Simulation summary

According to HSE06 on r²SCAN geometries, an O atom (bonded to 3 In and 1 Zn; 3.35 Å from the defect) at an O vacancy holding one H (charge +1; as H on metal; the missing O was bonded to 1 Ga and 2 Zn; nearest metals Ga at 1.7 Å, Zn at 2.0 Å, Ga at 3.0 Å, Zn at 3.1 Å and Ga at 3.7 Å) in low-density a-InGaZnO4 model with ρ = 5.53 g·cm⁻³ (remark: such values missed their lab check; a learned potential made the glass) has a ¹⁷O QCC (C_Q) of -2.61 MHz.
At the ωB97X-D3(BJ) level, gaseous Ti(NMe2)(OH)⁺ (doublet, cation of: (dimethylamido)(hydroxo)titanium) shows a ZPE of 2.590 eV.
According to RPBE//rev-vdW-DF2, the reaction RuH2(PF3)4(g) + 1/2 O2(g) → Ru(s) + 4 PF3(g) + H2O(g) (remark: this method missed its lab check, putting depositions too far uphill) has a reaction energy (electronic) of -0.70 eV, a Gibbs free energy change at 200 °C for gaseous reactants and products each at 1 bar of -3.43 eV, a Gibbs free energy change at 300 °C for gaseous reactants and products each at 1 bar of -3.98 eV and a Gibbs free energy change at 400 °C for gaseous reactants and products each at 1 bar of -4.51 eV.
At the LDA level, (La, Ga) co-substituted perovskite SrTiO3 (4 La on Sr sites and 4 Ga on Ti sites per 8 formula units) (one special quasirandom structure, stress-free, space group P1, pseudo-cubic axes ordered a ≤ b ≤ c) (remark: not checked against measurements; the cell is polar, so this may be a frozen ferroelectric's response; omits the quantum motion that keeps real SrTiO3 non-polar; includes local shifts around the defects) shows a polarization P from ionic displacements and formal charges of 1.8 μC/cm².
According to transition-state theory on r²SCAN+rVV10, the reaction O-H* + MoOCl4 → O-MoOCl3* + HCl on amorphous Si2N2O slab bearing NH2 (1.7 nm⁻²), OH (3.4 nm⁻²) and NH (3.4 nm⁻²) (10 Pa gas pressure, 1.18 nm² cell) (remark: this method missed its lab check on sticking probabilities; its edge-sharing tetrahedra may be unusually reactive; one patch of a glass that a learned potential made; the adsorbed by-product has given its proton to another atom; the slab has a lower form) has a log10 of the net rate per site in s⁻¹ at 150 °C, for this reaction in the absence of competing ones of 4.2, a log10 of the net rate per site in s⁻¹ at 250 °C, for this reaction in the absence of competing ones of 4.1, a log10 of the net rate per site in s⁻¹ at 350 °C, for this reaction in the absence of competing ones of 3.9 and a log10 of the net rate per site in s⁻¹ at 450 °C, for this reaction in the absence of competing ones of 3.3.
According to scalar-relativistic LDA, the Sr–Pt pair (neutral atoms, isolated) (ΔE = E_pair − ΣE_atom, lowest electronic state identified) (remark: not checked against measurements) has a potential energy of interaction with the atoms 0.35 Å apart of 10017.0 eV, a potential energy of interaction with the atoms 0.4 Å apart of 6897.0 eV, a potential energy of interaction with the atoms 0.45 Å apart of 4845.4 eV, a potential energy of interaction with the atoms 0.5 Å apart of 3432.9 eV, a potential energy of interaction with the atoms 0.6 Å apart of 1833.1 eV and a potential energy of interaction with the atoms 0.7 Å apart of 1059.0 eV.
According to r²SCAN on PBEsol geometries, antisite disorder in HfSi in Pnma (long-range order parameter 0.75, where 1 is ordered and 0 random) (remark: the lattice partly rebuilt itself on relaxing; a cell changed shape, which a film might not allow) has an estimated relative weight of Hf states in the Fermi-level PDOS of 86 % and an estimated relative weight of Si states in the Fermi-level PDOS of 14 %.
According to r²SCAN+rVV10, a 5-layer stack of WSe2 in AbA BcB CaC AbA BaB stacking (stacking listed bottom to top, anions in uppercase) has a unit-cell parameter frozen at the single-layer value of 3.303 Å.
According to optB88-vdW//r²SCAN+rVV10, the reaction OH* + Hhfac → hfac* + H2O (Hhfac = hexafluoroacetylacetone (enol)) on methylated a-SiO2 slab modeling SiOCH, bearing 2.8 Si-CH3 groups and 1.4 OH groups per nm² (surface cell area 1.45 nm²) (remark: r2SCAN+rVV10 missed its lab check on barriers; one patch of a glass that a learned potential made; the slab may have a lower form) has a ΔE‡ (from the adsorbed state) of 1.17 eV and a transition-state energy relative to the separated reactants of 0.13 eV.
At the r²SCAN+rVV10 level, the reaction O-[C3H9Si]* + Hf(OtBu)4 → O-Hf(OtBu)3* + [C3H9Si]OtBu (Hf(OtBu)4 = tetrakis(tert-butoxo)hafnium) at a full inhibitor layer of (dimethylamino)trimethylsilane (bound by SiMe3(NMe2) + H* → SiC3H9* + C2H7N; 2.5 per nm²) on OH-terminated amorphous HfO2 (6.7 OH nm⁻²) (surface cell area 1.19 nm²) (remark: one patch of a glass that a learned potential made) shows a smaller reactive Si-O separation at the transition state of 1.78 Å, a reacting Si-O distance at the transition state (longer of two) of 2.31 Å, a smaller reactive Hf-O separation at the transition state of 2.08 Å and a reacting Hf-O distance at the transition state (longer of two) of 2.36 Å.
According to PBEsol on r²SCAN+rVV10 geometries, Ba in place of Hf at the 180° domain wall on (010) in polar orthorhombic (Pca21) Hf0.5Zr0.5O2 (with the tetragonal pattern reversed and the polar layers in register, which is locally Pbca, cations ordered in planes that alternate along c, charge -2, defect at (0, 0, 0) of the non-polar parent's cell, one defect per 53 Å² of wall, wall moving with oxygen crossing the cation plane) (remark: not checked against measurements; uncorrected for its images' field, which can attract the wall) has an easier-direction activation barrier for a domain-wall step across the defect of 0.600 eV, an Ea for the wall step through the defect, harder direction of 0.736 eV, an Ea for domain-wall motion past the defect (overall, easy direction) of 0.887 eV and an overall barrier to wall passage through the defect, higher-barrier direction of 1.027 eV.
According to PBE0-D3(BJ), gaseous [ZnMe2]2 has a R(Zn-C), central atom-ligand of 1.928 Å, a central Zn atomic charge from intrinsic atomic orbitals of 1.17 e, a net Bader charge on the Zn center of 0.81 e and a distance between the two central atoms of 3.107 Å.
According to rev-vdW-DF2, CH3CH2C adsorbed on the Si-terminated (10-11) surface of hexagonal MoSi2 has a net QTAIM charge on the adsorbate of -1.67 e, a ΔΦ_ads at an area of 1.07 nm² per adsorbate of -0.35 eV and a largest harmonic frequency of the adsorbed species of 3008 cm⁻¹.
According to harmonic transition-state theory on r²SCAN+rVV10//rev-vdW-DF2, the CH2CH(O)CHC + O → CHCH(O)CHC + OH reaction with all species adsorbed on Ir(111) (remark: the same calculation in rev-vdW-DF2 missed its lab check on barriers; a much lower path may exist) has a log10 of the forward rate constant in site⁻¹ s⁻¹ at 200 °C and unit coverages of -3.1, a log10 of the forward rate constant in site⁻¹ s⁻¹ at 300 °C and unit coverages of -0.3, a log10 of the forward rate constant in site⁻¹ s⁻¹ at 400 °C and unit coverages of 1.7 and a common logarithm of the rate constant of the back reaction in s⁻¹ per site, at 300 °C and unit coverages of 4.7.
At the LDA level, wurtzite-type AlN with lutetium substituted on 33.3% of the cation sites ((0001) film, equibiaxial strain -1%, one SQS realization, cell contents Al32Lu16N48) (remark: the same calculation in r2SCAN+rVV10 missed its lab check) shows an ion-clamped dielectric constant perpendicular to c of 5.44 and an ε∞,∥ of 5.62.
At the rev-vdW-DF2 level, the atomic B adsorbate on the Si-terminated IrSi(011) slab (axis setting b < a < c) shows a net QTAIM charge on the adsorbate of 0.05 e, a ΔΦ_ads at an area of 1.57 nm² per adsorbate of -0.02 eV and a largest harmonic frequency of the adsorbed species of 542 cm⁻¹.
According to HSE06-D3(BJ)//r²SCAN+rVV10, the reaction O-H* + Ru(EtCp)2 → O-Ru(EtCp)* + EtCpH (Ru(EtCp)2 = bis(ethylcyclopentadienyl)ruthenium) at a full inhibitor layer of bis(dimethylamino)dimethylsilane (bound by SiMe2(NMe2)2 + H* → SiC4H12N* + C2H7N; 2.0 per nm²) on OH-terminated amorphous TiO2 (4.1 OH nm⁻²) (surface cell area 1.46 nm²) (remark: not checked against measurements; one patch of a glass that a learned potential made) has a ΔEr for forming the adsorbed products from the non-interacting reactants of 1.25 eV and a reaction energy to the fully separated products, referenced to the separated reactants of 1.95 eV.
According to HSE06 on r²SCAN geometries, an O atom (bonded to 1 Ga and 3 Zn; 3.87 Å from the defect) at interstitial H (charge -1; as a hydroxyl; nearest metals Ga at 2.3 Å, Zn at 2.4 Å, Zn at 2.5 Å, Ga at 2.6 Å and In at 2.8 Å) in amorphous In-Ga-Zn oxide (In:Ga:Zn = 1:1:2) (remark: such values missed their lab check; a learned potential made the glass; metals trap two of the electrons, and in HSE06 such forms are almost never as stable as charge +1; includes a lasting rearrangement of the glass) has a ¹⁷O QCC (C_Q) of -2.65 MHz.
At the HSE06 on r²SCAN geometries level, an O atom (bonded to 2 In and 2 Zn; 2.43 Å from the defect) at an O vacancy holding one H (charge -1; as H on metal; the missing O was bonded to 2 In and 2 Zn; nearest metals Zn at 1.9 Å, In at 1.9 Å, Zn at 2.3 Å, In at 2.6 Å and Zn at 3.7 Å) in non-crystalline In–Ga–Zn oxide with [In]:[Ga]:[Zn] = 2:1:3 (remark: such values missed their lab check; a learned potential made the glass; it may ionize in a larger cell; metals trap two of the electrons, and in HSE06 such forms are almost never as stable as charge +1) shows a ¹⁷O QCC (C_Q) of -1.52 MHz.
According to B2GP-PLYP-D3(BJ)//ωB97X-D3(BJ), Zr(OH)2⁻ formation through loss of neutral OH in DEA to gaseous Zr(OH)3 (remark: not checked against measurements) has a 0 K thermochemical threshold energy of 5.16 eV.
According to r²SCAN+rVV10, aluminum- and fluorine-doped Hf0.5Zr0.5O2 in the nonpolar Pbcn o-phase (12.5% of cation sites and 6.25% of anion sites, respectively) (fully relaxed, single Hf14Zr14Al4O60F4 SQS) has an ECN(O) of 3.0, an average length of bonds to O of 2.079 Å, an ECN(F) of 1.9 and an average length of bonds to F of 2.014 Å.
According to r²SCAN+rVV10, interstitial W in monoclinic As2Se3 in P21/c (remark: the spin is unsure; a lower state may be missing) has a W site-projected magnetic moment inside the PAW augmentation sphere, defect charge +1 of 0.43 μ_B.
At the r²SCAN + spin-orbit coupling level, LiPtGa2 in Fm-3m, #225 (remark: not checked against measurements) shows a spin-summed Fermi surface area of 25.9 Å⁻², an average carrier speed at the Fermi level of 11.0 ×10⁵ m/s and a density of states at the Fermi level of 0.217 states/(eV atom).
At the r²SCAN-D4//ωB97X-D3(BJ) level, the gas-phase ion-pair formation e⁻ + Hf(NMe2)2(NEtMe) → Hf(NMe2)2⁻ + NEtMe⁺ (rearranged) + e⁻ (remark: not checked against measurements) shows a 0 K thermochemical threshold energy of 9.01 eV.